DFT results

compound & case & functional & remark & highest occupied level of the slab's upper half (relative to vacuum) [eV] & lowest unoccupied level of the slab's upper half (relative to vacuum) [eV] \\
\hline
initially bare tetragonal SrTiO3(001), SrO-ended, after adsorbing 5.0 HCl per nm² & 1.21 nm² cell & HSE06//r2SCAN+rVV10 & a rebuilt layer, which a real surface needn't reach & -7.20 & -3.61 \\
H-terminated Si(100)-(2×1), one H per dimer atom, with 2.5 HF per nm² adsorbed & 1.18 nm² cell & r2SCAN+rVV10 & a rebuilt layer, which a real surface needn't reach; this method missed its lab check on level shifts & -5.64 & -4.04 \\
restructured clean m-ZrO2(001) after substituting 2 Cl for each of 2.8 O atoms per nm² & 1.07 nm² cell & HSE06//r2SCAN+rVV10 & a rebuilt layer, which a real surface needn't reach & -8.74 & -3.58 \\
hydroxylated α-Al2O3(1-102), with 4.1 terminal OH and 4.1 bridging OH per nm², after adsorbing 4.9 HCl per nm² & 1.22 nm² cell & HSE06//r2SCAN+rVV10 & the starting surface has a lower form & -8.34 & -1.50 \\
AlN(0001) after 4.0 HCl per nm² adsorb on a surface having three Al–NH2 and one Al–NH3 per four top-layer Al atoms & 1.00 nm² cell & r2SCAN+rVV10 & the polar slab has an unscreened field & -5.53 & -1.33 \\
anatase TiO2(101) fluorinated to 5.2 terminal and 5.2 bridging F per nm², following replacement of 0.9 O per nm² with 2 F apiece & 1.16 nm² cell & r2SCAN+rVV10 & a rebuilt layer, which a real surface needn't reach & -9.35 & -6.51 \\